Within r²SCAN, Ta2Fe3Ge (P63/mmc) is found to have a shear modulus of elasticity of 105 GPa and a Young modulus of 266 GPa.